Calculated properties

freestanding HfO₂ membrane with (101) faces and 6 cation layers, derived from the tetragonal P42/nmc polymorph, indexed on a 3.6 × 3.6 × 5.2 Å cell, with 2 H2O taken up on each face, doped with 2 Al for Hf and 1 O vacancy per 45 Å² cell, dopants in the outermost cation layer at the face with the lower vacuum level before doping
functional: r²SCAN on r²SCAN+rVV10 geometries
remark: the same calculation in r2SCAN+rVV10 missed its lab check; includes the doped film's leaving its phase
segregation energy from the film's middle (negative if favorable): -0.581 eV per Al

free-standing (0001) film of 6 cation layers cut from hexagonal (P-3m1) La₂O₃, 1 aluminum in place of lanthanum per 53 Å² cell, second cation layer, clean surfaces, 2×2, Miller indices from a 3.9×3.9×6.1 Å cell
functional: one-shot HSE06 on r²SCAN+rVV10 orbitals and geometries
remark: the same calculation in r2SCAN+rVV10 missed its lab check
segregation energy from the film's middle (negative if favorable): -0.153 eV per Al